Simulation summary

an isolated neutral Ca–Pd atom pair (spin treatment: unrestricted, state: lowest found) was studied in scalar-relativistic Hartree-Fock (remark: unlike r2SCAN's), where its excess of α over β electrons at an interatomic distance of 0.4 Å equals 2 and its excess of α over β electrons at an interatomic distance of 0.45 Å equals 2.
an isolated neutral H–I atom pair (spin treatment: unrestricted, state: lowest found) was studied in scalar-relativistic r2SCAN, where its excess of α over β electrons at an interatomic distance of 0.05 Å equals 0.00, its excess of α over β electrons at an interatomic distance of 0.07 Å equals 0.00, its excess of α over β electrons at an interatomic distance of 0.1 Å equals 0.00, its excess of α over β electrons at an interatomic distance of 0.125 Å equals 0.00, its excess of α over β electrons at an interatomic distance of 0.15 Å equals 0.00 and its excess of α over β electrons at an interatomic distance of 0.2 Å equals 0.00.
Within scalar-relativistic CCSD(T), an isolated neutral Cr–Zr atom pair (spin treatment: unrestricted, state: lowest found) (remark: unlike r2SCAN's) is found to have an excess of α over β electrons at an interatomic distance of 1.5 Å of 0.00.
an isolated neutral Rh–Pd atom pair (spin treatment: unrestricted, state: lowest found) was studied in scalar-relativistic MP2 (remark: less sure, as one determinant describes the pair poorly; unlike r2SCAN's), where its excess of α over β electrons at an interatomic distance of 0.5 Å equals 3.
an isolated neutral K–Br atom pair (spin treatment: unrestricted, state: lowest found) was studied in scalar-relativistic r2SCAN, where its excess of α over β electrons at an interatomic distance of 0.5 Å equals 2, its excess of α over β electrons at an interatomic distance of 0.6 Å equals 2, its excess of α over β electrons at an interatomic distance of 0.7 Å equals 2, its excess of α over β electrons at an interatomic distance of 0.8 Å equals 2, its excess of α over β electrons at an interatomic distance of 0.9 Å equals 2 and its excess of α over β electrons at an interatomic distance of 1 Å equals 2.
Within scalar-relativistic Hartree-Fock, an isolated pair of neutral Ga and W atoms (lowest electronic state found, spin-unrestricted) (remark: unlike r2SCAN's) is found to have an excess of α over β electrons at an interatomic distance of 1.6 Å of 5, an excess of α over β electrons at an interatomic distance of 2.2 Å of 7 and an excess of α over β electrons at an interatomic distance of 2.4 Å of 7.
an isolated neutral Li–Sr atom pair (spin treatment: unrestricted, state: lowest found) was studied in scalar-relativistic CCSD(T) (remark: less sure, as one determinant describes the pair poorly; unlike r2SCAN's), where its excess of α over β electrons at an interatomic distance of 1.3 Å equals 1, its excess of α over β electrons at an interatomic distance of 1.4 Å equals 1, its excess of α over β electrons at an interatomic distance of 1.5 Å equals 1 and its excess of α over β electrons at an interatomic distance of 1.6 Å equals 1.
an isolated neutral Na–Cs atom pair (spin treatment: unrestricted, state: lowest found) was studied in scalar-relativistic Hartree-Fock (remark: the basis may hold a barely bound electron too tightly; unlike r2SCAN's), where its excess of α over β electrons at an interatomic distance of 0.35 Å equals 2.
Within scalar-relativistic MP2, an isolated neutral Cu–Rh atom pair (spin treatment: unrestricted, state: lowest found) (remark: less sure, as one determinant describes the pair poorly; unlike r2SCAN's) is found to have an excess of α over β electrons at an interatomic distance of 0.5 Å of 2.
Within scalar-relativistic r2SCAN, an isolated neutral Na–Sb atom pair (spin treatment: unrestricted, state: lowest found) is found to have an excess of α over β electrons at an interatomic distance of 0.2 Å of 2, an excess of α over β electrons at an interatomic distance of 0.25 Å of 2, an excess of α over β electrons at an interatomic distance of 0.3 Å of 2, an excess of α over β electrons at an interatomic distance of 0.35 Å of 0.00, an excess of α over β electrons at an interatomic distance of 0.4 Å of 0.00 and an excess of α over β electrons at an interatomic distance of 0.45 Å of 0.00.
an isolated neutral He–Zr atom pair (spin treatment: unrestricted, state: lowest found) was studied in scalar-relativistic ωB97M-V (remark: unlike r2SCAN's), where its excess of α over β electrons at an interatomic distance of 0.1 Å equals 4, its excess of α over β electrons at an interatomic distance of 0.2 Å equals 4, its excess of α over β electrons at an interatomic distance of 0.25 Å equals 4, its excess of α over β electrons at an interatomic distance of 0.5 Å equals 2, its excess of α over β electrons at an interatomic distance of 0.6 Å equals 2 and its excess of α over β electrons at an interatomic distance of 1.1 Å equals 2.
Within scalar-relativistic r2SCAN, an isolated neutral Ne–Xe atom pair (spin treatment: unrestricted, state: lowest found) is found to have an excess of α over β electrons at an interatomic distance of 1.8 Å of 0.00, an excess of α over β electrons at an interatomic distance of 2 Å of 0.00, an excess of α over β electrons at an interatomic distance of 2.2 Å of 0.00, an excess of α over β electrons at an interatomic distance of 2.4 Å of 0.00, an excess of α over β electrons at an interatomic distance of 2.6 Å of 0.00 and an excess of α over β electrons at an interatomic distance of 2.8 Å of 0.00.
an isolated neutral He–S atom pair (spin treatment: unrestricted, state: lowest found) was studied in scalar-relativistic Hartree-Fock (remark: unlike r2SCAN's), where its excess of α over β electrons at an interatomic distance of 1.6 Å equals 2.
an isolated pair of neutral Mn and Hg atoms (lowest electronic state found, spin-unrestricted) was studied in scalar-relativistic r2SCAN, where its excess of α over β electrons at an interatomic distance of 0.3 Å equals 1, its excess of α over β electrons at an interatomic distance of 0.35 Å equals 1, its excess of α over β electrons at an interatomic distance of 0.4 Å equals 1, its excess of α over β electrons at an interatomic distance of 0.45 Å equals 1, its excess of α over β electrons at an interatomic distance of 0.5 Å equals 1 and its excess of α over β electrons at an interatomic distance of 0.6 Å equals 3.
Within scalar-relativistic Hartree-Fock, an isolated neutral Y–Pb atom pair (spin treatment: unrestricted, state: lowest found) (remark: unlike r2SCAN's) is found to have an excess of α over β electrons at an interatomic distance of 0.4 Å of 5, an excess of α over β electrons at an interatomic distance of 2.4 Å of 3 and an excess of α over β electrons at an interatomic distance of 2.6 Å of 3.
an isolated neutral Y–Hg atom pair (spin treatment: unrestricted, state: lowest found) was studied in scalar-relativistic LDA (remark: unlike r2SCAN's), where its excess of α over β electrons at an interatomic distance of 0.7 Å equals 1 and its excess of α over β electrons at an interatomic distance of 2.4 Å equals 1.